Calculations on Ba6ZrO8 [Fm-3m] with r²SCAN yield a density of 5.54 g/cm³, an energy above competing phases of 57 meV/atom and a cohesive energy of 5.70 eV/atom.
With r²SCAN, we obtain for Zr8C3N2 [R-3m] a density of 6.52 g/cm³, an energy above competing phases of 13 meV/atom, a cohesive energy of 7.15 eV/atom and a states at Fermi level of 0.43 per eV per atom.
With r²SCAN, we obtain for Pt8YAs2 [C2/m] a density of 15.88 g/cm³, an energy above competing phases of 45 meV/atom, a cohesive energy of 5.55 eV/atom and a states at Fermi level of 0.48 per eV per atom.
Calculations on W2Ho2C3 [C2/m] with r²SCAN yield a density of 11.98 g/cm³, an energy above competing phases of -31 meV/atom and a states at Fermi level of 0.21 per eV per atom.
Calculations on Mn3Cr(PO4)4 [P-1] with r2SCAN+U yield a density of 3.74 g/cm³ and an energy above competing phases of 0 meV/atom.
With r²SCAN, we obtain for Ti5N2 [C2/c] a density of 4.83 g/cm³, an energy above competing phases of 30 meV/atom, a cohesive energy of 5.92 eV/atom and a states at Fermi level of 0.52 per eV per atom.
With r²SCAN, we obtain for VScO3 [Ibca] a density of 4.31 g/cm³, an energy above competing phases of 26 meV/atom and a cohesive energy of 6.67 eV/atom.
With r²SCAN, we obtain for Ac4As3S [Cmmm] a density of 7.52 g/cm³, an energy above competing phases of -1 meV/atom, a cohesive energy of 5.15 eV/atom and a states at Fermi level of 0.25 per eV per atom.